Calculated properties

| Formula | Space group | Functional | Remark | Result |
|---|---|---|---|---|
| RbHoBr4 (3 3 -1) surface | C2/c | r²SCAN+rVV10 | - | surface energy 0.18 J/m² |
| Ce3Pd5Si | Imma | DFT (r2SCAN) | the magnetic order is undecided | net magnetic moment 0.11 μB per atom |
| Ba2NiUO6 | Fm-3m | r²SCAN+U | the magnetic order is undecided | net magnetic moment 0.20 μB per atom |
| CdI2-type SiS2 | - | r²SCAN+rVV10 | - | calculated band gap 1.70 eV |